Calculated properties

Task: estimate the DFT (LDA) result for MoSSe [P3m1].
Answer: volume 18.3 Å³/atom

Task: estimate the SevenNet-0 (machine-learned potential) result for orthorhombic ordered Hf0.75Zr0.25O2 [Pmm2].
Answer: volume 11.4 Å³/atom